Simulation summary

formula, system, theory, remark, ¹⁷O quadrupolar coupling constant C_Q [MHz]
a-InGaZnO₄ (cooling rate 3 K/ps), "O atom (bonded to 1 Ga and 2 Zn; 2.99 Å from the defect) at an O vacancy (charge 0; the missing O was bonded to 1 Ga and 3 Zn; nearest metals Ga at 1.6 Å, Zn at 1.8 Å, Zn at 1.8 Å, Zn at 3.1 Å and Ga at 3.4 Å)", LAK on r2SCAN geometries, such values missed their lab check; a learned potential made the glass, 4.86